First-principles data

Formula; Space group; System; experiment; Method; Remark; Result
Bi8Al7Cr(BO3)16; P1, No. 1; -; -; r²SCAN; -; "G-modulus 20 GPa; E 49 GPa"
Mg3TeO6; R-3, No. 148; -; density = 4.45 g/cm³ (single crystal, X-ray density, X-ray diffraction); r²SCAN; -; "ρ 4.47 g/cc; formation energy with respect to competing phases -49 meV/atom; cohesive energy Ec 4.78 eV/atom"
Zr6Mn7; C2/m; -; -; r²SCAN; 34% if the elements aren't told apart; Wulff area ratio A_{hkl}/A_total for the dominant form 13 %
La6Ir2Pt; P-31m, No. 162; -; -; GGA-PBEsol; -; formation energy per atom -0.56 eV/atom
Cs2BaP2O7; R-3m; no spin; -; r²SCAN; -; formation energy per atom -2.68 eV/atom
Ca3SiO5; P63mc; -; -; GW (G0W0 from r2SCAN); -; calculated energy band gap 5.27 eV
Ag16ScGa7B8Se32; I-4, No. 82; -; -; HSE; -; formation energy per atom -0.40 eV/atom
LaGdO2; R-3m; -; -; r²SCAN; -; average volume per atom 15.9 A^3/atom